DFT results

amorphous In-Ga-Zn oxide (In:Ga:Zn = 2:3:1), O atom (bonded to 1 In and 2 Ga; 3.08 Å from the defect) at an O vacancy (charge 0; the missing O was bonded to 2 In, 1 Ga and 1 Zn; nearest metals Zn at 1.6 Å, Ga at 1.7 Å, In at 2.4 Å, In at 2.6 Å and In at 3.5 Å) by LAK on r2SCAN geometries (remark: such values missed their lab check; a learned potential made the glass) → ¹⁷O quadrupole coupling C_Q (eQV_zz/h) 4.65 MHz
amorphous Ga-Zn oxide (Ga:Zn = 1:5), O atom (bonded to 4 Zn; 2.84 Å from the defect) at an O vacancy (charge +2; the missing O was bonded to 4 Zn; nearest metals Zn at 1.9 Å, Zn at 2.0 Å, Zn at 2.3 Å, Zn at 2.4 Å and Ga at 2.9 Å) by HSE06 on r2SCAN geometries (remark: such values missed their lab check; a learned potential made the glass) → ¹⁷O quadrupole coupling C_Q (eQV_zz/h) -2.50 MHz
amorphous In-Zn oxide (In:Zn = 2:1), O atom (bonded to 4 In at 2.05 to 2.30 Å), defect-free, quenched sample 3 by r2SCAN with semicore states (remark: such values missed their lab check; a learned potential made the glass) → ¹⁷O quadrupole coupling C_Q (eQV_zz/h) -3.85 MHz
amorphous oxide of In and Ga in the atomic ratio 2:1, O atom (bonded to 1 In and 2 Ga; 3.13 Å from the defect) at an O vacancy holding one H (charge +1; as H on metal; the missing O was bonded to 2 In and 1 Ga; nearest metals Ga at 1.9 Å, In at 2.1 Å, In at 2.4 Å, Ga at 3.0 Å and In at 3.1 Å) by r2SCAN (remark: such values missed their lab check; a learned potential made the glass) → ¹⁷O quadrupole coupling C_Q (eQV_zz/h) 5.36 MHz, asymmetry parameter of the nuclear quadrupole interaction 0.59
amorphous oxide of In and Ga in the atomic ratio 1:2, O atom (bonded to 4 Ga; 3.28 Å from the defect) at interstitial H (charge -1; as a hydroxyl; nearest metals Ga at 2.4 Å, Ga at 2.4 Å, Ga at 2.5 Å, In at 2.6 Å and Ga at 3.1 Å) by HSE06 on r2SCAN geometries (remark: such values missed their lab check; a learned potential made the glass; metals trap two of the electrons, and in HSE06 such forms are almost never as stable as charge +1; includes a lasting rearrangement of the glass) → ¹⁷O quadrupole coupling C_Q (eQV_zz/h) -3.08 MHz
amorphous In-Zn oxide (In:Zn = 5:1), O atom (bonded to 3 In and 2 Zn; to 3 In and 1 Zn without the defect; 3.99 Å from the defect) at an O vacancy holding one H (charge +1; as H on metal; the missing O was bonded to 2 In and 1 Zn; nearest metals Zn at 1.9 Å, In at 2.2 Å, In at 2.6 Å, Zn at 2.7 Å and In at 3.3 Å) by HSE06 on r2SCAN geometries (remark: such values missed their lab check; a learned potential made the glass; includes a lasting rearrangement of the glass) → ¹⁷O quadrupole coupling C_Q (eQV_zz/h) 0.81 MHz
a-In–Ga–Zn–O with cation ratio In:Ga:Zn = 4:1:1, O atom (bonded to 4 In; 3.92 Å from the defect) (the higher in coupling of 2 such) at two interstitial H from a split H2 (charge 0; as one H on metal and a hydroxyl; the metals nearest to either H are In at 1.8 Å, In at 2.6 Å, In at 2.6 Å, In at 2.6 Å and In at 2.7 Å) by r2SCAN (remark: such values missed their lab check; a learned potential made the glass) → ¹⁷O quadrupole coupling C_Q (eQV_zz/h) 2.72 MHz, asymmetry parameter of the nuclear quadrupole interaction 0.25
a-In–Ga–Zn–O with cation ratio In:Ga:Zn = 1:1:2, O atom (bonded to 2 In and 1 Ga; 2.57 Å from the defect) at an O vacancy holding one H (charge -1; as H on metal; the missing O was bonded to 1 In, 1 Ga and 2 Zn; nearest metals In at 1.7 Å, Zn at 2.1 Å, Zn at 2.2 Å, Ga at 2.6 Å and Ga at 3.5 Å) by HSE06 on r2SCAN geometries (remark: such values missed their lab check; a learned potential made the glass; metals trap two of the electrons, and in HSE06 such forms are almost never as stable as charge +1) → ¹⁷O quadrupole coupling C_Q (eQV_zz/h) -5.40 MHz
a-In–Ga–Zn–O with cation ratio In:Ga:Zn = 10:1:1, O atom (of a hydroxyl; neighbours Zn at 2.00 Å (which has 5 O), In at 2.24 Å (6 O), In at 2.32 Å (6 O); H at 0.990 Å; 0.99 Å from the defect) at interstitial H (charge +1; as a hydroxyl; nearest metals Zn at 2.5 Å, In at 2.8 Å, In at 2.9 Å, In at 3.0 Å and In at 3.0 Å) by LAK on r2SCAN geometries (remark: such values missed their lab check; a learned potential made the glass; the structure isn't a minimum in HSE06; includes a lasting rearrangement of the glass) → ¹⁷O quadrupole coupling C_Q (eQV_zz/h) -6.03 MHz, asymmetry parameter of the nuclear quadrupole interaction 0.07
amorphous In-Ga-Zn oxide (In:Ga:Zn = 3:1:1), O atom (bonded to 4 In; 2.64 Å from the defect) at interstitial H (charge -1; as H on metal; nearest metals In at 1.7 Å, Ga at 2.4 Å, Ga at 2.9 Å, In at 2.9 Å and In at 3.2 Å) by HSE06 on r2SCAN geometries (remark: such values missed their lab check; a learned potential made the glass; usually not the lowest form at this charge) → ¹⁷O quadrupole coupling C_Q (eQV_zz/h) -3.00 MHz
amorphous oxide of Ga and Zn in the atomic ratio 1:1, O atom (bonded to 1 Ga and 2 Zn; 3.81 Å from the defect) at interstitial H (charge -1; as a hydroxyl; nearest metals Zn at 2.4 Å, Ga at 2.4 Å, Zn at 2.4 Å, Zn at 2.6 Å and Ga at 3.2 Å) by LAK on r2SCAN geometries (remark: such values missed their lab check; a learned potential made the glass; metals trap two of the electrons; includes a lasting rearrangement of the glass; the sign means little, as η is near 1) → ¹⁷O quadrupole coupling C_Q (eQV_zz/h) 4.92 MHz
amorphous oxide of Ga and Zn in the atomic ratio 1:2, O atom (bonded to 4 Zn; 2.98 Å from the defect) at an O vacancy with one H 2.4 Å away (charge -1; as H on metal; the missing O was bonded to 1 Ga and 3 Zn; the metals nearest to the vacant site are Zn at 1.6 Å, Ga at 1.8 Å, Zn at 2.0 Å, Zn at 2.5 Å and Zn at 3.5 Å) by LAK on r2SCAN geometries (remark: such values missed their lab check; a learned potential made the glass; metals trap two of the electrons, and in HSE06 such forms are almost never as stable as charge +1) → ¹⁷O quadrupole coupling C_Q (eQV_zz/h) -1.37 MHz
a-In–Ga–Zn–O with cation ratio In:Ga:Zn = 1:4:1, O atom (bonded to 1 In, 2 Ga and 1 Zn; 2.30 Å from the defect) at an O vacancy (charge +2; the missing O was bonded to 1 In, 1 Ga and 1 Zn; nearest metals Ga at 2.0 Å, Zn at 2.3 Å, In at 2.8 Å, Ga at 3.1 Å and Zn at 3.1 Å) by r2SCAN (remark: such values missed their lab check; a learned potential made the glass; includes a lasting rearrangement of the glass) → ¹⁷O quadrupole coupling C_Q (eQV_zz/h) 2.44 MHz, asymmetry parameter of the nuclear quadrupole interaction 0.51
a-In–Ga–Zn–O with cation ratio In:Ga:Zn = 5:1:6, O atom (bonded to 2 In and 2 Zn; 3.08 Å from the defect) at an O vacancy holding one H (charge +1; as H on metal; the missing O was bonded to 2 In and 2 Zn; nearest metals In at 1.8 Å, In at 2.1 Å, Zn at 2.4 Å, Zn at 2.7 Å and Zn at 2.9 Å) by HSE06 on r2SCAN geometries (remark: such values missed their lab check; a learned potential made the glass; includes a lasting rearrangement of the glass) → ¹⁷O quadrupole coupling C_Q (eQV_zz/h) -2.49 MHz
amorphous oxide of In and Zn in the atomic ratio 1:3, O atom (bonded to 2 In and 2 Zn; 3.67 Å from the defect) at an O vacancy holding two H (charge +2; as one H on metal and a hydroxyl; the missing O was bonded to 3 In and 1 Zn; nearest metals Zn at 1.7 Å, In at 2.0 Å, In at 2.6 Å, In at 3.0 Å and In at 3.6 Å) by LAK on r2SCAN geometries (remark: such values missed their lab check; a learned potential made the glass) → ¹⁷O quadrupole coupling C_Q (eQV_zz/h) 2.56 MHz
a-In–Ga–Zn–O with cation ratio In:Ga:Zn = 2:1:3, O atom (bonded to 2 In and 2 Zn at 1.94 to 2.27 Å), pristine structure from quench run 4 by r2SCAN with semicore states (remark: such values missed their lab check; a learned potential made the glass; the sign means little, as η is near 1) → ¹⁷O quadrupole coupling C_Q (eQV_zz/h) -2.49 MHz